SiO<sub>2</sub> on Si<sub>0.75</sub>Ge<sub>0.25</sub>(001) coherently strained to Si, Si dangling bond (backed by two Si and one Ge, a model of the Pb1 centre) with added S near the interface, depth in Si<sub>0.75</sub>Ge<sub>0.25</sub> = 1.0 Å, relative to interface 1 | hybrid DFT (HSE06) (remark: one site in one model; the site was built around H, so may be tight; a lower structure may be missing; the passivant also bonds to other atoms; its rebonding leaves an atom further out short of a bond; its depth differs with its charge; not checked against measurements) | binding energy (positive if bound) relative to a free S atom (charge +1 before and after): 4.22 eV | binding energy (positive if bound) relative to a free S atom (charge 0 before and after): 4.08 eV | binding energy (positive if bound) relative to a free S atom (Fermi level at the VBM of Si0.75Ge0.25): 4.10 eV | binding energy (positive if bound) relative to a free S atom (Fermi level at mid-gap of Si0.75Ge0.25): 4.08 eV
S-decorated O vacancy near the interface of amorphous Al<sub>2</sub>O<sub>3</sub> on amorphous In<sub>3</sub>GaZn<sub>2</sub>O<sub>8</sub>, at a depth of 0.4 Å in amorphous In<sub>3</sub>GaZn<sub>2</sub>O<sub>8</sub> from interface 1 | HISS (remark: one site in one model; a lower structure may be missing; the passivant doesn't stay bonded at the defect; includes a wider rearrangement of the stack; an unsure charge correction; its depth differs with its charge; not checked against measurements) | binding energy (positive if bound) relative to a free S atom (Fermi level at the VBM of amorphous In3GaZn2O8): 12.06 eV | binding energy (positive if bound) relative to a free S atom (Fermi level at mid-gap of amorphous In3GaZn2O8): 5.69 eV